Calculated properties

[r2SCAN meta-GGA] As₂BaIrNi (space group I4̄m2, No. 119), (100) face, slab thickness = 4.0 Å: work function = 4.37 eV
[DFT (PBEsol)] Bi₂CaNbO₈ (space group Cmmm, No. 65), (100) face, slab thickness = 10.4 Å: work function = 6.77 eV